DFT results

Calculations on Sc3ZrCu2 (P4mm) with r²SCAN yield a magnetisation of 0.15 T and a spin polarisation at Fermi level of 32 %. Experimentally, Fe3Sn (P63/mmc) has a saturation magnetisation of 1.48 T (300 K). Calculations on D019 Fe3Sn (P63/mmc) with r²SCAN yield a magnetisation of 1.64 T and a spin polarisation at Fermi level of -33 %. With r²SCAN, we obtain for CeCd11 (Pm-3m) a magnetisation of 0.047 T and a spin polarisation at Fermi level of 4 %. With r2SCAN+U, we obtain for La4CoMn3O12 (P-1) a magnetisation of 0.68 T. With r2SCAN+U, we obtain for PbNiMo2O8 (P-3m1) a magnetisation of 0.12 T. With r2SCAN+U, we obtain for BaCoNpO5 (C2/c) a magnetisation of 0.36 T. With r2SCAN+U, we obtain for CsIn2NpI6 (R3) a magnetisation of 0.091 T. With r2SCAN+rVV10, we obtain for Tl3MgPu2S6 (C2/m) a magnetisation of 0.35 T and a spin polarisation at Fermi level of 100 %. With r²SCAN, we obtain for Co6Ni5Rh (Cmmm) a magnetisation of 1.40 T and a spin polarisation at Fermi level of -62 %. Calculations on Sr(VO)2(PO4)2·4H2O (Cc) with r2SCAN+U yield a magnetisation of 0.091 T. Calculations on NaPuSiS4 (P-1) with r²SCAN yield a magnetisation of 0.35 T. With r²SCAN, we obtain for Hf2V3Fe (R-3m) a magnetisation of 0.085 T and a spin polarisation at Fermi level of -55 %. With r2SCAN+U, we obtain for Cu2Fe3V(PO4)6 (P1) a magnetisation of 0.14 T. Calculations on HfZrMnFe (F-43m) with r²SCAN yield a magnetisation of 0.63 T and a spin polarisation at Fermi level of -36 %. Calculations on Rb2NpO2Cl4 (C2/m) with r2SCAN+U yield a magnetisation of 0.048 T. With r²SCAN, we obtain for La5CoPb3 (P63/mcm) a magnetisation of 0.001 T and a spin polarisation at Fermi level of -73 %.